[HSE06 ΔSCF on r2SCAN geometries] a-InGaZnO4, Zn atom (neighbours O at 1.95, 1.96 and 2.01 Å; H at 1.64 Å; nearest metal Ga at 2.83 Å; 1.64 Å from the defect) at interstitial H (charge -1; as H on metal; nearest metals Zn at 1.7 Å, Ga at 1.7 Å, Ga at 3.1 Å, In at 3.4 Å and In at 3.4 Å) (remark: not checked against measurements; a learned potential made the glass; usually not the lowest form at this charge; includes a lasting rearrangement of the glass; without the cell's charged background, about 0.2 eV higher per unit of positive charge): Zn 2p core-level binding energy shift relative to the Zn average in the defect-free film = 0.18 eV